YBO3 [Pnma]; r²SCAN+U; ΔE<sub>f</sub>: -3.42 eV per atom
orthorhombic Pd<sub>5</sub>PtBi<sub>4</sub> [Pmm2], non-spin-polarized; r2SCAN meta-GGA; ΔE<sub>f</sub>: -0.22 eV per atom
TlAuO [Cmmm]; rev-vdW-DF2; ΔE<sub>f</sub>: -0.28 eV per atom
cubic LaH<sub>3</sub>; r²SCAN+rVV10; ΔE<sub>f</sub>: -0.70 eV per atom
rhombohedral Na<sub>3</sub>Cr<sub>5</sub>O<sub>8</sub> [R-3m]; r²SCAN+U; ΔE<sub>f</sub>: -2.17 eV per atom
orthorhombic EuPO<sub>2</sub>N [Cmc2<sub>1</sub>]; r²SCAN+rVV10; ΔE<sub>f</sub>: -2.39 eV per atom
SrTi2Bi2O [P4/mmm]; r2SCAN meta-GGA; ΔE<sub>f</sub>: -1.36 eV per atom
rhombohedral RbTl<sub>4</sub>F<sub>5</sub> [R3]; PBE0; ΔE<sub>f</sub>: -1.89 eV per atom
orthorhombic Ba<sub>2</sub>SnBr<sub>3</sub>Cl<sub>3</sub> [P2<sub>1</sub>2<sub>1</sub>2<sub>1</sub>]; HSEsol; ΔE<sub>f</sub>: -2.08 eV per atom
monoclinic YScCl<sub>3</sub> [C2/m]; HSEsol; ΔE<sub>f</sub>: -2.00 eV per atom
tetragonal CsLiWS<sub>4</sub> [I-4]; r²SCAN+rVV10; ΔE<sub>f</sub>: -1.03 eV per atom
KNi2O4 [Pmmn]; r²SCAN+rVV10; ΔE<sub>f</sub>: -1.31 eV per atom